Computed values

At the HSE06 + SOC level, Bi$_{2}$GeTe$_{4}$ [R$\bar{3}$m] shows an undoped Seebeck coefficient at 300 K of -28 uV/K, an undoped Seebeck coefficient at 600 K of 44 uV/K and an undoped Seebeck coefficient at 900 K of 59 uV/K.
At the r²SCAN+U level, β-CoSO$_{4}$ (at 600 K) shows a median mean free path of heat-carrying phonons of 5.0 nm, a median v$_{g}$ of heat-carrying phonons of 3.1 km s⁻¹ and a median lifetime of heat-carrying phonons of 1.7 ps.
At the r2SCAN level, InNbTeO$_{5}$(TeO$_{3}$) [Pca2$_{1}$] shows a F$_{vib}$(50 K) of 65 meV/atom, a F$_{vib}$(100 K) of 63 meV/atom, a F$_{vib}$(200 K) of 52 meV/atom, a F$_{vib}$(298 K) of 34 meV/atom, a F$_{vib}$(600 K) of -58 meV/atom and a F$_{vib}$(1000 K) of -236 meV/atom.
According to r2SCAN, soluble anhydrite (CaSO$_{4}$) [P6$_{2}$22] (at 300 K) has a cubic-to-harmonic force ratio in percent at classical thermal displacements of 13, a 4ph percentage of the scattering rate of heat-carrying modes of 16 and a percentage of lattice thermal conductivity from wave-like tunnelling of 16.